Simulation summary

Crystal	Space group	Theory	Result
GdBi2O4Br	P4/mmm	r²SCAN	distance to the next valence band of its spin 0.00 eV
Na2La2PaSe6	C2/m	r2SCAN+rVV10	distance to the next valence band of its spin 1.70 eV; distance to the valence top of the other spin 1.72 eV
cesium palladium fluoride (CsPd2F5)	Imma	r²SCAN	distance to the next valence band of its spin 0.54 eV
cesium rubidium plutonium chloride (Cs2RbPuCl6)	P21/c	r2SCAN+rVV10	distance to the next valence band of its spin 0.00 eV; distance to the valence top of the other spin 2.71 eV
In3UI2Br6	C2/m	r2SCAN+U	distance to the next valence band of its spin 0.00 eV
iron platinum gallium oxide (FePtGaO6)	P-31c	r2SCAN+U	distance to the next valence band of its spin 0.07 eV
titanium tantalum oxide (TiTaO4)	Cmm2	r2SCAN+U	distance to the next valence band of its spin 0.42 eV
sodium manganese arsenide (NaMnAs)	P4/nmm	r²SCAN	distance to the next valence band of its spin 0.00 eV